{"compound": "reaction Ru(CH3NC(CH3)NCH2)(Me-amd)(CO)2* → Ru(Me-amd)(CO)2* + CH3NC(CH3)NCH2* on Ru(0001)", "system": "Me-amd: N,N'-dimethylacetamidinate", "method": "harmonic transition-state theory on optB88-vdW//rev-vdW-DF2", "remark": "the same calculation in rev-vdW-DF2 missed its lab check on barriers; the barrier may be far too high, as the path may not begin at the reactant's lowest pose; no saddle, as the path falls straight to the products", "log10 of the forward rate constant in s⁻¹ at 200 °C": 9.6, "log10 of the forward rate constant in s⁻¹ at 300 °C": 10.1, "log10 of the forward rate constant in s⁻¹ at 400 °C": 10.5, "log₁₀(k_−1/s⁻¹), reverse step, per site with θ = 1 for each reacting adsorbate, T = 300 °C": 4.2}
{"compound": "AlCl₃(a) → AlCl₂(a) + Cl(a) on the Rh(211) facet", "method": "harmonic transition-state theory on rev-vdW-DF2", "remark": "this method missed its lab check on barriers; it probably has a faster way to split", "log10 of the forward rate constant in s⁻¹ at 200 °C": 12.3, "log10 of the forward rate constant in s⁻¹ at 300 °C": 12.3, "log10 of the forward rate constant in s⁻¹ at 400 °C": 12.3, "log₁₀(k_−1/s⁻¹), reverse step, per site with θ = 1 for each reacting adsorbate, T = 300 °C": 8.4, "base-10 logarithm of the reactive sticking coefficient at 300 °C": 0.0}
{"compound": "reaction Mo(Cp)* + H* → Mo* + CpH* on Si-terminated hexagonal MoSi2(10-11)", "method": "harmonic transition-state theory on r2SCAN+rVV10//rev-vdW-DF2", "remark": "the same calculation in rev-vdW-DF2 missed its lab check on barriers; only an estimate, as no saddle converged", "log10 of the forward rate constant in s⁻¹ at 200 °C, per site at unit coverages": -23.1, "log10 of the forward rate constant in s⁻¹ at 300 °C, per site at unit coverages": -16.7, "log10 of the forward rate constant in s⁻¹ at 400 °C, per site at unit coverages": -12.2, "log₁₀(k_−1/s⁻¹), reverse step, per site with θ = 1 for each reacting adsorbate, T = 300 °C": 3.7}
{"compound": "CCCH(O)O* → HCOO* + C2* on Mo(321)", "method": "harmonic transition-state theory on RPBE//rev-vdW-DF2", "log10 of the forward rate constant in s⁻¹ at 200 °C": 10.4, "log10 of the forward rate constant in s⁻¹ at 300 °C": 10.9, "log10 of the forward rate constant in s⁻¹ at 400 °C": 11.3, "log₁₀(k_−1/s⁻¹), reverse step, per site with θ = 1 for each reacting adsorbate, T = 300 °C": 0.9}
{"compound": "surface step IrCl(CO)₃* + H* → Ir(CO)₃* + HCl* on the (111) face of iridium", "method": "harmonic transition-state theory on rev-vdW-DF2", "remark": "this method missed its lab check on barriers", "log10 of the forward rate constant in s⁻¹ at 200 °C, per site at unit coverages": 2.2, "log10 of the forward rate constant in s⁻¹ at 300 °C, per site at unit coverages": 4.2, "log10 of the forward rate constant in s⁻¹ at 400 °C, per site at unit coverages": 5.6, "log₁₀(k_−1/s⁻¹), reverse step, per site with θ = 1 for each reacting adsorbate, T = 300 °C": 10.9}
{"compound": "CH₃CHO(a) → CH₃CO(a) + H(a) on the Si-terminated (111) face of CoSi₂", "method": "harmonic transition-state theory on optB88-vdW//rev-vdW-DF2", "remark": "the same calculation in rev-vdW-DF2 missed its lab check on barriers", "log10 of the forward rate constant in s⁻¹ at 200 °C": 6.2, "log10 of the forward rate constant in s⁻¹ at 300 °C": 7.4, "log10 of the forward rate constant in s⁻¹ at 400 °C": 8.3, "log₁₀(k_−1/s⁻¹), reverse step, per site with θ = 1 for each reacting adsorbate, T = 300 °C": 5.2, "base-10 logarithm of the reactive sticking coefficient at 300 °C": -1.8}
{"compound": "Ta(CH₃O)₂(NH₃)_ads → Ta(CH₃OH)(CH₃O)(NH₂)_ads on TaN(101̄1) (ε phase, N surface termination)", "method": "harmonic transition-state theory on RPBE//rev-vdW-DF2", "log10 of the forward rate constant in s⁻¹ at 200 °C": 0.6, "log10 of the forward rate constant in s⁻¹ at 300 °C": 2.7, "log10 of the forward rate constant in s⁻¹ at 400 °C": 4.2, "log10 of the reverse rate constant in s⁻¹ at 300 °C": 6.2}
{"compound": "reaction AlH2(acac)* → AlH(acac)* + H* on Al/Ni-terminated NiAl(110)", "system": "acac: acetylacetonate", "method": "harmonic transition-state theory on r2SCAN+rVV10//rev-vdW-DF2", "remark": "the same calculation in rev-vdW-DF2 missed its lab check on barriers", "log10 of the forward rate constant in s⁻¹ at 200 °C": 13.0, "log10 of the forward rate constant in s⁻¹ at 300 °C": 13.1, "log10 of the forward rate constant in s⁻¹ at 400 °C": 13.1, "log₁₀(k_−1/s⁻¹), reverse step, per site with θ = 1 for each reacting adsorbate, T = 300 °C": 11.2, "base-10 logarithm of the reactive sticking coefficient at 300 °C": 0.0}
{"compound": "*MoO(NH)(OH)Cl₂ → *MoO(NH)Cl₂ + *OH on β-Mo₂N(001) (Mo/N-terminated)", "method": "harmonic transition-state theory on RPBE//rev-vdW-DF2", "log10 of the forward rate constant in s⁻¹ at 200 °C": 7.5, "log10 of the forward rate constant in s⁻¹ at 300 °C": 8.5, "log10 of the forward rate constant in s⁻¹ at 400 °C": 9.1, "log₁₀(k_−1/s⁻¹), reverse step, per site with θ = 1 for each reacting adsorbate, T = 300 °C": 7.2}
{"compound": "ring-opening step cyclo[C(CH)CCHCHCH]* -> CHCCHCHCHC* on the Pt(111) surface", "method": "harmonic transition-state theory on RPBE//rev-vdW-DF2", "log10 of the forward rate constant in s⁻¹ at 200 °C": 3.6, "log10 of the forward rate constant in s⁻¹ at 300 °C": 5.4, "log10 of the forward rate constant in s⁻¹ at 400 °C": 6.6, "log10 of the reverse rate constant in s⁻¹ at 300 °C": -0.9}